{"compound": "substitutional Sb at the Al site 2.1 Å below the Al/Co-terminated CoAl(110) surface", "method": "BEEF-vdW on rescaled rev-vdW-DF2 geometries", "remark": "the same calculation in rev-vdW-DF2 missed its lab check on pure metals", "formation energy of substitutional Sb at the Al site relative to SbH₃(g) − 3/2 H₂(g) and Al(s) [eV]": 0.43, "energy of the impurity at this site relative to the same kind of site 4.1 Å deep (negative means more stable here) [eV]": -0.39}
{"compound": "Br-covered Si(001)-2×1", "system": "reaction H2(g) + Br* → H* + HBr(g) (exchange with a surface group; the two bonds swap partners) at a surface Si atom, 2.36 nm² cell", "method": "transition-state theory on HSE06-D3(BJ)//r2SCAN+rVV10", "remark": "not checked against measurements", "lg(r/s⁻¹) per free surface site, gas → TS, 1 Torr, 400 °C": -10.6, "lg(r/s⁻¹) per free surface site, gas → TS, 1 Torr, 600 °C": -7.2, "lg(r/s⁻¹) per free surface site, gas → TS, 1 Torr, 800 °C": -5.1, "lg(r/s⁻¹) per free surface site, gas → TS, 1 Torr, 1000 °C": -3.6}
{"compound": "the aqueous equilibrium [Ga(H2O)6]³⁺ + C2H3N3 ⇌ [Ga(C2H3N3)(H2O)5]³⁺ + H2O", "system": "ligand, in any protonation state: 1,2,4-triazole", "method": "r2SCAN-D4/SMD//B3LYP-D4 with 12 explicit outer waters", "remark": "the same calculation in ωB97M-V/SMD missed its lab check; the method's mean absolute error on like measurements is 1.9 log units", "log stability constant (log₁₀ K) at 25 °C": 3.4}
{"compound": "TaN", "space_group": "P-6m2", "system": "WC-type structure, in biaxial tension in (10-10), equal strains in the plane, free along its normal", "method": "r²SCAN", "frequency of the softest non-translational phonon mode in a small supercell under 12% biaxial strain (negative values denote imaginary modes) [THz]": 2.15}
{"compound": "GeAsSe", "space_group": "Pnna, orthorhombic", "system": "silicon in an interstitial position (Siᵢ)", "method": "r2SCAN+rVV10", "shortest Si–Se bond length, q = +4 [Å]": 2.32, "shortest Si–As bond length, q = +2 [Å]": 2.36, "shortest Si–As bond length, q = +1 [Å]": 2.32}
{"compound": "an interstitial O2 molecule in amorphous In-Ga-Zn oxide (In:Ga:Zn = 3:1:2)", "system": "charge -2, as a peroxide ion, with O bonded to Ga at 2.02 Å, In at 2.37 Å, and O bonded to In at 2.18 Å, In at 2.21 Å", "method": "r²SCAN", "remark": "a learned potential made the glass", "length of the O-O bond [Å]": 1.478, "highest local vibrational mode frequency of the defect (harmonic, frozen host) [1/cm]": 898, "average Bader charge of those O atoms [e]": -0.71}
{"compound": "gas-phase dissociative electron attachment e⁻ + AlMe(O2CH) → AlMe + O2CH⁻", "method": "PBE0-D3(BJ)//ωB97X-D3(BJ)", "remark": "not checked against measurements", "0 K thermochemical limit for the reaction [eV]": 0.84}
{"compound": "tantalum hemicarbide (Ta₂C)", "space_group": "P-3m1, trigonal", "system": "migration of the silver interstitial", "method": "r²SCAN", "Bader charge of Ag in the lowest-energy configuration [e]": -1.45, "Ag magnetic moment in the lowest-energy configuration [μB]": 0.0, "relaxation volume Ω_rel of the lowest-energy state [Å³]": 24.2, "d_min(Ag-Ta) in the lowest-energy configuration [Å]": 2.43, "d_min(Ag-C) in the lowest-energy configuration [Å]": 2.55}
{"compound": "α-quartz SiO2(0001) with 9.7 geminal silanols per nm²", "system": "ordered monolayer of the aminosilane C10H17NSi (O-H* + R-SiMe2(NMe2) → O-SiMe2R* + HNMe2, R = phenyl), 3.25 molecules per nm², 2 per cell", "method": "BEEF-vdW on rev-vdW-DF2 geometries", "remark": "this kind of calculation missed its lab check; such changes were mostly too negative; includes a rearrangement of the surface", "coating-induced work function change Δφ from the vacuum level shift under flat-band conditions [eV]": -1.45}
{"compound": "CHNHC adsorbed on Ni(111)", "method": "RPBE//rev-vdW-DF2", "remark": "the same calculation in rev-vdW-DF2 missed its lab check", "formation energy relative to CH₄(g), NH₃(g) and H₂(g) [eV]": 4.65}
{"compound": "monoclinic HfO₂ (P21/c)", "system": "-3% biaxial strain relative to the polar phase's (111) plane, lowest-energy orientation for this phase", "method": "r2SCAN+rVV10", "remark": "the monoclinic phase is strongly distorted", "mean Born charge of hafnium [e]": 5.15, "mean Born charge of oxygen [e]": -2.57}
{"compound": "Zn(C₂H₅)₂ + CH₃CH(CH₃)OH → Zn(CH₃CH(CH₃)O)(C₂H₅) + C₂H₆ (protonolysis, gas phase)", "method": "ωB97M-V//ωB97X-D3(BJ)", "remark": "this method missed its lab check on activation energies", "ΔH‡(298 K) relative to separated reactants on the singlet surface [kJ mol⁻¹]": 57.3}